| crystal | symmetry | case | observed | method | remark | surface energy [J/m²] |
|---|---|---|---|---|---|---|
| MgZnO₂ | Pmn2₁, no. 31 | (1 0 0) slab, 5.0 Å film | - | PBE | - | 1.1 |
| chalcopyrite MgSiN₂ | I4̄2d, no. 122 | (1 1 0) slab, 9.8 Å film | - | PW91 | doubtful: it includes the strain energy of another functional's geometry | 2.0 |
| NaMgF3 | Pnma | (001) surface, 8.0 Å film | - | r2SCAN+rVV10 | - | 0.9 |
| MgHg₃ZnTe₅ | Imm2, no. 44 | (1 0 0) slab, 6.8 Å film | - | PBEsol | - | 0.3 |
| Zn₄Se₂TeS | I4̄2m, no. 121 | (1 0 0) slab, 8.5 Å film | - | PET-OMAD-S (machine-learned potential) | - | 0.8 |
| Fe₂O₃ | R3̄c, no. 167 | (0001) slab, 8.9 Å film | Fe2O3 (haematite, R-3c): mean surface energy = 1.357 J/m² (surface free energy in vacuo) | rigid-ion Morse (force field) | - | 3.7 |
| HfSiO4 | I41/amd | (110) surface, 4.6 Å film | - | LDA | doubtful: it includes the strain energy of another functional's geometry | 1.8 |
| CdZn₂Te₃ | I4̄m2, no. 119 | (1 0 0) slab, 8.8 Å film | - | PBE | doubtful: it includes the strain energy of another functional's geometry | 0.2 |
| CdZn₂SSe₂ | Cm, no. 8 | (0 1 0) slab, 6.1 Å film | - | LDA | doubtful: it includes the strain energy of another functional's geometry | 0.5 |
| CsCl-type AuMg | - | (1 1 0) slab, 4.6 Å film | - | EAM (force field) | - | 0.4 |
| Pt₃In₅Ga | I4̄m2, no. 119 | (1 0 0) slab, 6.8 Å film | - | AM05 | doubtful: it includes the strain energy of another functional's geometry | 1.0 |
| Ta2O5 | Cmmm | (110) surface, 11.0 Å film | - | PBE | doubtful: it includes the strain energy of another functional's geometry | 0.5 |
| Ta₂TiVC₄ | C2/m, no. 12 | (0 1 0) slab, 6.1 Å film | - | PBEsol | - | 3.7 |
| rocksalt LuBi | - | (0 0 1) slab, 15.3 Å film | - | vdW-DF-cx | - | 0.7 |
| CoSbO₄ | Imma, no. 74 | (1 1 0) slab, 8.4 Å film | - | PBE+rVV10L | doubtful: it includes the strain energy of another functional's geometry | 1.1 |
| HfZrO₄ | Pmmn, no. 59 | (1 0 0) slab, 3.6 Å film | - | PBE | doubtful: it includes the strain energy of another functional's geometry | 0.8 |
| chalcopyrite CuInSe₂ | I4̄2d, no. 122 | (1 1 0) slab, 8.3 Å film | - | PBEsol | doubtful: it includes the strain energy of another functional's geometry | 0.4 |
| CdZnSeTe | R3m, no. 160 | (112̄0) slab, 6.6 Å film | - | r²SCAN | doubtful: it includes the strain energy of another functional's geometry | 0.4 |
| Zr2AlN | P63/mmc | (10-10) surface, 14.0 Å film | - | LDA | doubtful: it includes the strain energy of another functional's geometry | 2.5 |
| Ag₃Sn | Pmmn, no. 59 | (1 0 0) slab, 4.7 Å film | - | PBE | doubtful: it includes the strain energy of another functional's geometry | 0.5 |
| ScAlN₂ | P4/mmm, no. 123 | (1 1 0) slab, 6.4 Å film | - | PET-OMAD-S+D3(BJ) (machine-learned potential) | - | 1.8 |
| Mo₂AsP | Pmc2₁, no. 26 | (0 1 0) slab, 12.8 Å film | - | LDA | doubtful: it includes the strain energy of another functional's geometry | 2.6 |
| Na₂ZnSnO₄ | C2/m, no. 12 | (0 1 0) slab, 7.9 Å film | - | revPBE+U | doubtful: it includes the strain energy of another functional's geometry | 1.1 |
| Pb₅Se₄Te | C2/m, no. 12 | (1 1 0) slab, 8.2 Å film | - | PBEsol | - | 0.4 |